CaYAgSn in F4̄3m by DFT (r2SCAN) => bulk elastic modulus 57 GPa
Sc₃SiTe₂ in C2/m by DFT (r2SCAN) => bulk elastic modulus 70 GPa
La2PdAl3 in R-3m by DFT (r2SCAN) => bulk elastic modulus 80 GPa
Sc₅Ge₃ in P6₃/mcm by DFT (r2SCAN) => bulk elastic modulus 91 GPa